[PBE+D3(BJ)] Sb₂OTe₂, two-dimensional (2D) nanosheet, biaxial strain ε∥ = +1.5%: me* = 0.84 m₀
[PBEsol] orthorhombic InAlPAs (No. 25), (001) biaxial strain, ε = -4.5%: lowest zone-center optical phonon frequency (negative if imaginary) = 68.04 cm⁻¹
[WC] tetragonal YSc₂InN₄ (No. 119): hole effective mass mh* harmonically averaged over directions = 0.386 m₀
[EAM (force field)] L10 FePt (remark: without LO-TO splitting): highest-frequency Γ mode without LO–TO splitting = 232 cm⁻¹
[GW (G0W0 from PBE)] HfSSe (P3m1): calculated electronic band gap = 1.36 eV
[PBE] CoAg2Al3 (P3m1): cell parameter a = 2.886 Å, lattice constant c = 12.83 Å, D_calc = 6.379 g/cm3, nearest-neighbor distance averaged over all atoms = 2.617 Å, minimum first-shell coordination distance d_min of Al = 2.429 Å, maximum distance from Al to its first-shell neighbors = 2.886 Å
[PBEsol] NiCo2S4 (Fd-3m), -0.8% uniaxial strain along [110]: volume = 13.8 Å³/atom
[PBE] monoclinic AgSrAsS₃ (No. 9): average of the 4 shortest interatomic distances from the Sr site = 2.988 Å
[r2SCAN] orthorhombic Pb₃HfZr₂O₉ (No. 65): heat of formation = -2.75 eV atom⁻¹
[r2SCAN] rhombohedral Ba₂MnSeO₆ (No. 166): maximum local spin moment = 4.350 μ_B
[r2SCAN] orthorhombic TaGaF₅ (No. 71) (remark: doubtful: it includes the strain energy of another functional's geometry): heat of formation = -2.36 eV atom⁻¹
[GW (G0W0 from PBE)] tetragonal SiC₃ (No. 115): calculated direct gap Eg,dir = 2.740 eV
[PBE] zinc-blende BP (No. 216): hole effective mass mh* harmonically averaged over directions = 0.282 m₀
[PBE] LiMo3Se6 (P-3m1): DOS within ~0.2 eV of EF = 0.533 states/eV per atom
[PBEsol] orthorhombic Al₄PAs₃ (No. 25): me* = 0.30 m₀
[PBE] monoclinic HfTi₃O₈ (No. 12), +3% strain applied along the [010] axis (remark: doubtful): me* = 0.92 m₀